{"formula": "orthorhombic YF3", "case": "negative charge carriers (e⁻)", "xc": "HSE06 + spin-orbit coupling", "S (600 K, doping 1e+18 cm⁻³) [uV/K]": -794, "S (600 K, doping 1e+19 cm⁻³) [uV/K]": -596, "S (600 K, doping 1e+20 cm⁻³) [uV/K]": -397, "S (600 K, doping 1e+21 cm⁻³) [uV/K]": -201}
{"formula": "monoclinic NaAuS2O8", "sg": "P2_1/c", "case": "negative charge carriers (e⁻)", "xc": "HSE06 + spin-orbit coupling", "remark": "The electrons are so heavy that they may hop rather than move in bands, which the calculation assumes", "S (300 K, doping 1e+18 cm⁻³) [uV/K]": -838, "S (300 K, doping 1e+19 cm⁻³) [uV/K]": -639, "S (300 K, doping 1e+20 cm⁻³) [uV/K]": -440, "S (300 K, doping 1e+21 cm⁻³) [uV/K]": -238}
{"formula": "trigonal IrNiTeO6", "sg": "P-31c", "case": "at 600 K", "xc": "r²SCAN+U", "cutoff frequency for 50% of the phonon heat transport [cm-1]": 64, "cutoff frequency for 90% of the phonon heat transport [cm-1]": 176}
{"formula": "Ca3CrN4", "sg": "Pnma", "case": "holes", "xc": "HSE06 + spin-orbit coupling", "S (300 K, doping 1e+18 cm⁻³) [uV/K]": 580, "S (300 K, doping 1e+19 cm⁻³) [uV/K]": 383, "S (300 K, doping 1e+20 cm⁻³) [uV/K]": 194, "S (300 K, doping 1e+21 cm⁻³) [uV/K]": 56}
{"formula": "tetragonal Al2S3", "sg": "I4_1/amd", "case": "at 600 K", "xc": "r²SCAN", "cutoff frequency for 50% of the phonon heat transport [cm-1]": 66, "cutoff frequency for 90% of the phonon heat transport [cm-1]": 182}
{"formula": "tetragonal ordered Hg0.5Zn0.5Te", "sg": "I-42d", "case": "negative charge carriers (e⁻)", "xc": "r²SCAN + spin-orbit coupling", "remark": "The undoped crystal's own electrons and holes change the coefficient by 10 μV/K or more up to 10¹⁸ per cm³ at 900 K, and the second set's often at heavier doping and lower temperature too. Those values hang on the gap, and on giving electrons and holes the same relaxation time. r2SCAN usually makes a gap too narrow. HSE06 gives these bands a gap of 0.79 eV", "maximum PF/τ at 900 K with a Seebeck coefficient of at least 100 μV/K in magnitude [×10¹⁰ W/(m K² s)]": 4.2}
{"formula": "hexagonal AlInBa2O5", "sg": "P6_3/mmc", "case": "valence-band holes", "xc": "HSE06 + spin-orbit coupling", "peak τ-scaled power factor σS²/τ at 300 K [×10¹⁰ W/(m K² s)]": 17, "peak τ-scaled power factor σS²/τ at 600 K [×10¹⁰ W/(m K² s)]": 30, "peak τ-scaled power factor σS²/τ at 900 K [×10¹⁰ W/(m K² s)]": 35}
{"formula": "AgCuCdSiS4", "sg": "I-4", "case": "holes", "xc": "r²SCAN + spin-orbit coupling", "remark": "The undoped crystal's own electrons and holes change the coefficient by 10 μV/K or more up to 10¹⁸ per cm³ at 900 K, and the second set's often at heavier doping and lower temperature too. Those values hang on the gap, and on giving electrons and holes the same relaxation time. r2SCAN usually makes a gap too narrow. HSE06 gives these bands a gap of 2.10 eV", "peak τ-scaled power factor σS²/τ at 300 K [×10¹⁰ W/(m K² s)]": 22, "peak τ-scaled power factor σS²/τ at 600 K [×10¹⁰ W/(m K² s)]": 44, "peak τ-scaled power factor σS²/τ at 900 K [×10¹⁰ W/(m K² s)]": 51}
{"formula": "Sr2MgGe2O7", "sg": "P-421m", "xc": "r²SCAN", "remark": "signs depend on the cell's orientation", "piezoelectric strain constant d14 [pC/N]": 4.1, "piezoelectric strain constant d36 [pC/N]": -1.7}
{"formula": "monoclinic PdSO4", "sg": "C2/c", "xc": "r²SCAN", "Raman shift Δν̃ of the most intense peak [cm-1]": 354, "percentage of the total Raman spectral area in the strongest line": 32, "scattering efficiency of the strongest Raman line [×10⁻⁹ per cm per sr]": 1800, "Raman efficiency (total) [×10⁻⁹ per cm per sr]": 5500, "Tr(ε_∞)/3": 3.86}
{"formula": "monoclinic RbCO2N5", "sg": "Cc", "xc": "r²SCAN", "high-frequency relative permittivity": 2.42, "lattice contribution to the permittivity ε_latt": 1.91, "optical index n": 1.55, "double refraction": 0.108, "R (below E_g)": 0.047, "α_el [Å³ per formula unit]": 10.4}
{"formula": "monoclinic In2Li2SiS6", "sg": "Cc", "xc": "r²SCAN", "highest polar LO phonon frequency [cm-1]": 575}
{"formula": "orthorhombic WLa2O6", "sg": "P2_12_12_1", "xc": "r²SCAN", "static dielectric constant ε_0": 22}
{"formula": "monoclinic SrFe2Se4O12", "sg": "P2/m", "xc": "r²SCAN+U and HSE06", "high-frequency relative permittivity": 3.59, "lattice contribution to the permittivity ε_latt": 7.06, "optical index n": 1.89, "double refraction": 0.124, "R (below E_g)": 0.096, "α_el [Å³ per formula unit]": 30.5}
{"formula": "monoclinic IrCs4O4", "sg": "C2/m", "case": "at 300 K", "xc": "r²SCAN", "lattice thermal conductivity along the a axis [W/m-K]": 0.77, "LTC along the b-axis [W/m-K]": 1.2, "LTC along the c-axis [W/m-K]": 0.79}
{"formula": "Ca3UO6", "sg": "R-3", "xc": "r²SCAN", "average second-order on-site IFC of Ca atoms [N/m]": 141, "average second-order on-site IFC of U atoms [N/m]": 684, "average second-order on-site IFC of O atoms [N/m]": 158}